Computed values

beta-trisilicon tetranitride in P6$_3$/m, No. 176, substitutional Bi on the Si site, charge -2, spin 1/2, about Cs symmetry, nucleus: N with 2 Si at 1.67 Å and 1 Bi at 2.17 Å, 2.17 Å from the atom with the most spin by PBEsol on HSE06 geometries => ¹⁴N isotropic hyperfine coupling constant -1.15 MHz, axial part b of the ¹⁴N hyperfine interaction (A∥ = a$_{iso}$ + 2b) 1.08 MHz, quadrupolar coupling constant C$_Q$ for nitrogen-14 -1.38 MHz, spin-up minus spin-down electron count in the atom's Voronoi cell 0.019 electrons
aluminium nitride (AlN), substitutional Zn on the Al site paired with substitutional Ge on the Al site, charge +1, spin 1/2, about C1 symmetry, nucleus: N with 3 Al at 1.90 Å and 1 Zn at 2.22 Å, with the most spin by DD-PBE0 on HSE06 geometries => ¹⁴N isotropic hyperfine coupling constant 16.9 MHz, axial part b of the ¹⁴N hyperfine interaction (A∥ = a$_{iso}$ + 2b) 29.2 MHz, quadrupolar coupling constant C$_Q$ for nitrogen-14 5.34 MHz, spin-up minus spin-down electron count in the atom's Voronoi cell 0.609 electrons
wurtzite GaN in P63mc, Ca on Ga's site next to In on Ga's site, charge +1, spin 1, about Cs symmetry, nucleus: N with 3 Ga at 1.96 to 1.99 Å and 1 Ca at 2.26 Å, with the most spin, mean of 2 alike by r2SCAN on HSE06 geometries (remark: in a test radical the isotropic part was over 25% off the all-electron value) => ¹⁴N isotropic hyperfine coupling constant 18.6 MHz, axial part b of the ¹⁴N hyperfine interaction (A∥ = a$_{iso}$ + 2b) 13.7 MHz
ZrSiO4 in I41/amd, F on O's site next to N on O's site, charge -1, spin 1/2, about Cs symmetry, nucleus: N with 1 Si at 1.63 Å and 2 Zr at 2.06 to 2.15 Å, part of the defect, 4.63 Å from the atom with the most spin by r2SCAN on HSE06 geometries (remark: this charge is never the stable one; in a test radical the isotropic part was over 25% off the all-electron value) => ¹⁴N isotropic hyperfine coupling constant -0.05 MHz, axial part b of the ¹⁴N hyperfine interaction (A∥ = a$_{iso}$ + 2b) 0.04 MHz
boron nitride (BN) in F$\bar{4}$3m, No. 216, N vacancy defect paired with substitutional C on the B site, charge +1, spin 1/2, about C3v symmetry, nucleus: N with 4 B at 1.52 to 1.57 Å, 4.09 Å from the atom with the most spin, mean of 3 alike by DD-PBE0 on HSE06 geometries => ¹⁴N isotropic hyperfine coupling constant 3.51 MHz, axial part b of the ¹⁴N hyperfine interaction (A∥ = a$_{iso}$ + 2b) 0.93 MHz, quadrupolar coupling constant C$_Q$ for nitrogen-14 0.26 MHz, spin-up minus spin-down electron count in the atom's Voronoi cell 0.015 electrons
magnesium monoxide (MgO), substitutional Na on the Mg site paired with substitutional N on the O site, charge +3, spin 1/2, about C1 symmetry, nucleus: N with 2 O at 1.36 to 1.37 Å, 3 Mg at 1.96 to 2.35 Å and 1 Na at 2.31 Å, part of the defect and with the most spin by r2SCAN on HSE06 geometries (remark: in a test radical the isotropic part was over 25% off the all-electron value) => ¹⁴N isotropic hyperfine coupling constant 48.3 MHz, axial part b of the ¹⁴N hyperfine interaction (A∥ = a$_{iso}$ + 2b) 35.4 MHz